| formula | space group | case | functional | result |
|---|---|---|---|---|
| WC-type NbN (11-20) | - | 4.4 Å film | DFT-LDA | electronic DOS in a window of about ±0.2 eV centered on the Fermi energy 0.866 states/eV per atom |
| orthorhombic ordered Ga0.5Al0.5N | Pmc2_1 | - | PBE0@PBE | theoretical direct gap Eg,dir 5.002 eV |